We ran rev-vdW-DF2 on MoCl$_4$ on O-precovered Mo(110) (6.2 O/nm²) (surface cell area 1.12 nm²) (remark: this method missed its lab check on clean surfaces; the layer rearranges into a higher form than its reference, and a lower one may exist; it may split as it lands; an adsorbed state may be short-lived) and found that its change in adsorption energy relative to the clean surface (positive = weaker binding) is 1.04 eV.

We ran r2SCAN+rVV10//rev-vdW-DF2 on adsorbed HCl on CoSi(100) (mixed Co/Si termination, 16.2 Si/nm² preadsorbed) (surface cell area 1.17 nm²) (remark: the same calculation in rev-vdW-DF2 missed its lab check on clean surfaces; the surface itself rearranges; the layer rearranges into a lower form than its reference; the layer is metastable; the slab's lower magnetic state isn't used; it binds differently on the clean surface) and found that its change in adsorption energy relative to the clean surface (positive = weaker binding) is -0.21 eV.

We ran r2SCAN+rVV10//rev-vdW-DF2 on (CH3)3CNH2 adsorbed on Rh(111) precovered with 7.9 NH per nm² (1.01 nm² cell) (remark: the same calculation in rev-vdW-DF2 missed its lab check on clean surfaces; the slab's lower magnetic state isn't used; it binds differently on the clean surface) and found that its change in adsorption energy relative to the clean surface (positive = weaker binding) is 1.02 eV.

When Al(CH3)3 adsorbed on Al-terminated θ-CuAl2(001) precovered with 2.2 dmap per nm² (1.83 nm² cell, dmap: 1-dimethylamino-2-propoxide) is calculated with r2SCAN+rVV10//rev-vdW-DF2 (remark: the same calculation in rev-vdW-DF2 missed its lab check on clean surfaces; the surface itself rearranges; the clean surface's cell may differ in width; it binds differently on the clean surface), the change in adsorption energy relative to the clean surface (positive = weaker binding) is -0.15 eV.

We ran RPBE//rev-vdW-DF2 on Al(CH3)2Cl adsorbed on Al-terminated γ-TiAl(110) precovered with 8.8 Cl per nm² (1.37 nm² cell) (remark: the same calculation in rev-vdW-DF2 missed its lab check on clean surfaces; the surface itself rearranges; the layer rearranges into a lower form than its reference; an adsorbed state may be short-lived; the search may have missed a lower arrangement of the layer; may include a further rebuilding of the surface; the layer is metastable; it binds differently on the clean surface) and found that its change in adsorption energy relative to the clean surface (positive = weaker binding) is 0.71 eV.

When NH3 adsorbed on Ru(0001) precovered with 1.3 dmpd per nm² (1.59 nm² cell, dmpd: 2,4-dimethylpentadienyl) is calculated with r2SCAN+rVV10//rev-vdW-DF2 (remark: the same calculation in rev-vdW-DF2 missed its lab check on clean surfaces; the clean surface's cell may differ in width), the change in adsorption energy relative to the clean surface (positive = weaker binding) is 0.33 eV.

We ran RPBE//rev-vdW-DF2 on atomic O adsorbed on Ir(211) precovered with 7.7 O per nm² (1.82 nm² cell) (remark: the same calculation in rev-vdW-DF2 missed its lab check on clean surfaces; the clean surface's cell may differ in width) and found that its change in adsorption energy relative to the clean surface (positive = weaker binding) is 1.44 eV.

We ran r2SCAN+rVV10//rev-vdW-DF2 on SiH$_2$Cl$_2$ adsorbed on the Cp-precovered, Ni/Si-terminated NiSi(111) surface (1.9 Cp/nm²) (surface cell area 1.54 nm²) (remark: the same calculation in rev-vdW-DF2 missed its lab check on clean surfaces; an adsorbed state may be short-lived; the clean surface's cell may differ in width) and found that its change in adsorption energy relative to the clean surface (positive = weaker binding) is -0.06 eV.

When AlH3(N(CH3)3) adsorbed on Al/Sc-terminated Al3Sc(111) precovered with 16.4 Al per nm² (surface cell area 1.16 nm²) is calculated with optB88-vdW//rev-vdW-DF2 (remark: the same calculation in rev-vdW-DF2 missed its lab check on clean surfaces; the surface itself rearranges; an adsorbed state may be short-lived; it may split as it lands), the change in adsorption energy relative to the clean surface (positive = weaker binding) is 0.19 eV.

When the SiH$_3$SiH$_2$ adsorbate on the Si termination of CoSi$_2$(111) with an existing CH$_2$CHCH$_2$ adlayer (6.3 CH$_2$CHCH$_2$ nm⁻²) (surface cell area 1.12 nm²) is calculated with r2SCAN+rVV10//rev-vdW-DF2 (remark: the same calculation in rev-vdW-DF2 missed its lab check on clean surfaces; the surface itself rearranges; the layer rearranges into a higher form than its reference, and a lower one may exist; a bond is so stretched that an adsorbate may be little more than its pieces; the search may have missed a lower arrangement of the layer), the change in adsorption energy relative to the clean surface (positive = weaker binding) is 2.53 eV.

We ran optB88-vdW//rev-vdW-DF2 on SiF adsorbed on the Si-terminated C54-TiSi$_2$(111) surface precovered with 17.6 Si atoms/nm² (surface cell area 1.36 nm²) (remark: the same calculation in rev-vdW-DF2 missed its lab check on clean surfaces; the surface itself rearranges; the layer rearranges into a lower form than its reference; an adsorbed state may be short-lived; the layer has a lower arrangement that the search missed; the search may have missed a lower arrangement of the layer) and found that its change in adsorption energy relative to the clean surface (positive = weaker binding) is -0.69 eV.

We ran RPBE//rev-vdW-DF2 on MoO$_2$Cl$_2$ on Si-terminated tetragonal MoSi$_2$(112) in the presence of preadsorbed oxygen (12.1 × 10¹⁴ atoms/cm²) (surface cell area 1.24 nm²) (remark: the same calculation in rev-vdW-DF2 missed its lab check on clean surfaces; the surface itself rearranges; an adsorbed state may be short-lived; it may split as it lands; the layer has a lower arrangement that the search missed; may include a further rebuilding of the surface; it binds differently on the clean surface) and found that its change in adsorption energy relative to the clean surface (positive = weaker binding) is 1.00 eV.

When AlH(CH$_3$) adsorbed on the CO-precovered (8.5 nm⁻²), Al/Ni-terminated NiAl(110) surface (surface cell area 0.94 nm²) is calculated with RPBE//rev-vdW-DF2 (remark: the same calculation in rev-vdW-DF2 missed its lab check on clean surfaces; the layer rearranges into a higher form than its reference, and a lower one may exist; it binds differently on the clean surface), the change in adsorption energy relative to the clean surface (positive = weaker binding) is 1.29 eV.

We ran optB88-vdW//rev-vdW-DF2 on AlCl3 adsorbed on Al-terminated RuAl(100) precovered with 3.1 (Cp) per nm² (surface cell area 1.61 nm²) (remark: the same calculation in rev-vdW-DF2 missed its lab check on clean surfaces; an adsorbed state may be short-lived; the clean surface's cell may differ in width; it binds differently on the clean surface) and found that its change in adsorption energy relative to the clean surface (positive = weaker binding) is 1.24 eV.

We ran r2SCAN+rVV10//rev-vdW-DF2 on Si3H8 adsorbed on Ru/Si-terminated CsCl-type RuSi(110) precovered with 1.2 dmbd per nm² (1.7 nm² cell, dmbd: 2,3-dimethylbutadiene) (remark: the same calculation in rev-vdW-DF2 missed its lab check on clean surfaces; an adsorbate has partly split; it may split as it lands; the clean surface's cell may differ in width) and found that its change in adsorption energy relative to the clean surface (positive = weaker binding) is 0.19 eV.